At the GLLB-SC level, GeSi3O8 [C2] (-1.5% uniaxial strain along [010]) shows a theoretical lowest direct bandgap of 8.302 eV.

According to HSE06@PBE, rutile GeO2 [P42/mnm] (biaxially strained by +0.75% in the (110) plane) has a theoretical lowest direct bandgap of 2.760 eV. In experiments on unstrained GeO2 (rutile, P42/mnm), the band gap is 4.6 eV.

At the DFT (PBEsol) level, skutterudite IrSb3 (ε_[111] = +1.6%, uniaxial) (remark: doubtful: the gap is so narrow that the bands may be crossed or inverted) shows a theoretical lowest direct bandgap of 0.123 eV.

According to DFT (PBEsol), AlY3Si6N8O6 [Cm] has a theoretical lowest direct bandgap of 2.825 eV.